Cs2SrPbBi2 [P-4m2]; HSE12; mean density of states in a window of roughly ±0.2 eV centred on EF: 0.197 states/eV per atom; arithmetic mean of the Voigt and Reuss shear moduli: 4.55 GPa; Young's modulus E in the Hill approximation: 12.42 GPa; C11: 23.66 GPa; C12: 11.07 GPa; C13: 12.09 GPa
LiCaRuGa3 [R3m], +0.75% biaxial strain in the (0001) plane; DFT (PBEsol); mean density of states in a window of roughly ±0.2 eV centred on EF: 0.626 states/eV per atom; elastic strain energy: 0.889 meV atom⁻¹; average of the two in-plane principal stresses (tension taken as positive): 1.061 GPa